Sm6TaO12 in R-3 was studied in r2SCAN, where its formation energy equals -3.5 eV atom⁻¹.

U2TlSe6 in Immm, No. 71 ((001) plane strained biaxially by +1.2%) was studied in HSE06, where its calculated electronic band gap equals 0.0 eV.

LuFeSi in P4/nmm, No. 129 was studied in r2SCAN (remark: doubtful: a missing or small moment may come from starting with too little spin, or none), where its relative energy E_rel (reference: Pnma structure) equals -59.63 meV/atom.

Within r2SCAN, ZrSeTe in I212121 (+1% uniaxial strain along [010]) is found to have a cell volume per atom of 38 Å³ per atom.

Cd3Mg4SSe6 in Cm, No. 8 was studied in PET-MAD-S 1.6 (machine-learned potential), where its cell volume per atom equals 27 Å³ per atom.

Sn5Ge3O8 in P4mm, No. 99 (+1.5% (001) biaxial strain, out-of-plane dimension fixed) was studied in r2SCAN+rVV10, where its harmonic average of the effective mass of holes over crystal directions equals 3.150 m_0, its elastic strain energy equals 4.317 meV/atom and its direction-averaged in-plane stress σip (positive for tension) equals 3.145 GPa.

Zr2MoAu in P4/mmm, No. 123 was studied in PBEsol, where its electronic DOS in a window of about ±0.2 eV centered on the Fermi energy equals 0.749 states/eV per atom, its average electron speed at the Fermi level equals 4.109 10⁵ m/s, its polycrystalline shear modulus in the Voigt-Reuss-Hill approximation equals 43.60 GPa, its Young's modulus (Voigt–Reuss–Hill average) equals 119.5 GPa, its elastic stiffness c11 equals 240.0 GPa and its elastic stiffness c12 equals 124.2 GPa.

BaCu2FeS4 in I-42m was studied in SevenNet-0 (machine-learned potential) (remark: without LO-TO splitting), where its top zone-centre optical mode equals 319 cm⁻¹.